DFT results

## orthorhombic Y2SeSTe (space group Imm2)
DFT (r2SCAN) results
Θ$_{D}$ (elastic): 246.7 K

## CaYPt$_{4}$In$_{2}$ (space group #187), neutral native Ca interstitial, 32-atom simulation cell
r²SCAN+SOC results
DOS within ~0.4 eV of E$_{F}$: 0.421 states/eV per atom

## Y$_{6}$Ge$_{2}$SnSe$_{3}$ (space group #2), Sb dopant on a Ge site, site fraction 1/6
r²SCAN+SOC results
DOS within ~0.4 eV of E$_{F}$: 0.188 states/eV per atom

## Ti$_{4}$Co$_{3}$Pd (space group #166), (11$\bar{2}$0) surface, thickness t = 4.2 Å
EAM (force field) results
γ$_{surf}$: 1.60 J m⁻²

## TaV$_{3}$Cu$_{2}$ (space group #38)
DFT (r2SCAN) results
V/N: 13.6 Å³/atom

## RuRh$_{2}$Pt (space group #99), (110) surface, thickness t = 7.6 Å
DFT-PBEsol results
DOS within ~0.2 eV of E$_{F}$: 1.548 states/eV per atom

## LaAlWO6 (space group P312)
hybrid DFT (HSE06) results
average electron effective mass: 1.14 m_e

## ordered WSe$_{1.5}$Te$_{0.5}$ (space group #10), 2D sheet, 2-layer
r²SCAN+D3(BJ)-ATM results
theoretical bandgap energy: 1.25 eV

## ZrTi3C2S2 (space group P3m1), neutral C-on-S antisite (next to 6 Ti), 32-atom cell
HISS results
DOS within ~0.4 eV of E$_{F}$: 0.228 states/eV per atom

## CaMn$_{2}$Bi$_{2}$ (space group #164), neutral Mn vacancy, 30-atom cell, chemical potentials of the pure elements
DFT-PBEsol results
formation energy: -0.07 eV

## chalcopyrite BeCN$_{2}$ (space group #122)
DFT-PBEsol results
V/N: 6.1 Å³/atom

## In4PAsSb2 (space group I-42m)
hybrid DFT (HSE06) results
theoretical width of the largest electronic gap close to E$_{F}$: 0.222 eV
theoretical E$_{gap}$ (HOMO-LUMO): 0.222 eV

## Sc2RuIr (space group Fm-3m), (110) surface, 4.5 Å film
DFT (r2SCAN) results
mean NN distance: 2.650 Å
distance between the top and bottom atomic planes of the slab: 2.303 Å
separation of the closest pair of atoms: 2.645 Å

## ordered Hf$_{0.125}$Zr$_{0.25}$Ti$_{0.625}$N (space group #160), C dopant on a N site (site 3 of 8), 12.5% C substitution
DFT (LDA) results
DOS within ~0.4 eV of E$_{F}$: 0.372 states/eV per atom

## IrGe$_{4}$ (space group #152), Re dopant on a Ge site (site 2 of 3), site fraction 1/24
DFT-PBEsol results
substitutional energy: 2.37 eV

## Na$_{2}$GeS$_{3}$ (space group #14)
hybrid DFT (HSE06) results
formation energy per atom: -0.94 eV atom⁻¹

## YScInN$_{3}$ (space group #5), Cd dopant on an In site (site 1 of 2), site fraction 1/6
OFR2 results
remark: doubtful: it includes the strain energy of another functional's geometry
substitutional energy: 1.55 eV

## Zr$_{2}$Ru$_{3}$In (space group #123), Ni dopant on a Ru site (next to 6 Ru and 8 Zr), site fraction 1/12
hybrid DFT (HSE06) results
DOS within ~0.4 eV of E$_{F}$: 0.289 states/eV per atom

## IrRhNi$_{2}$ (space group #119), (100) surface, thickness t = 3.6 Å
hybrid DFT (HSE06) results
DOS within ~0.2 eV of E$_{F}$: 0.815 states/eV per atom

## ordered Sr$_{0.5}$Ca$_{1.5}$Al$_{2}$O$_{5}$ (space group #1)
hybrid DFT (HSE06) results
formation energy per atom: -3.14 eV atom⁻¹

## InGa$_{3}$Al$_{3}$N$_{7}$ (space group #160), neutral N vacancy (site 4 of 7), 42-atom simulation cell
DFT (r2SCAN) results
mean outward relaxation of the nearest neighbours around the defect: 0.049 Å
max. displacement of host atoms: 0.141 Å

## CaLa$_{2}$Zn (space group #71)
DFT-PBEsol results
remark: without LO-TO splitting
highest-frequency Γ mode without LO–TO splitting: 155 cm⁻¹

## Sr$_{2}$Cu (space group #62), (010) surface, thickness t = 8.6 Å
rev-vdW-DF2 results
DOS within ~0.2 eV of E$_{F}$: 0.852 states/eV per atom

## Ca$_{3}$Pt$_{2}$Au (space group #65), (100) surface, thickness t = 9.8 Å
DFT-PBEsol results
WF: 2.80 eV

## NbRu$_{2}$RhAl$_{2}$ (space group #99)
r²SCAN+rVV10 results
DOS within ~0.4 eV of E$_{F}$: 0.451 states/eV per atom

## chalcopyrite MgGeAs$_{2}$, vanadium dopant on a Ge site, site fraction 1/8
PBEsol+U results
total magnetization of the cell: 1 Bohr magnetons
largest local magnetic moment (spin contribution): 1.480 Bohr magnetons

## SrPdP (space group P-6m2), neutral Sr vacancy, 24-atom cell, from the pure elements
PET-OMAD-S (machine-learned potential) results
formation energy: 3.70 eV

## Ba$_{5}$Sb$_{4}$ (space group #64), (001) surface, thickness t = 18.0 Å
DFT (LDA) results
ionization potential: 2.05 eV

## ThIrAl (space group #189), (10$\bar{1}$0) surface, thickness t = 18.5 Å
hybrid DFT (HSE06) results
theoretical bandgap energy: 0.00 eV

## Al4BN2As3 (space group Cm)
SevenNet-0 (machine-learned potential) results
V/N: 15.4 Å³/atom

## MgAcReO$_{6}$ (space group #149), (11$\bar{2}$0) surface, thickness t = 7.9 Å
hybrid DFT (HSE06) results
ionization potential: 7.30 eV

## Ti2MoSb (space group P4/mmm)
r²SCAN+SOC results
V/N: 17.3 Å³/atom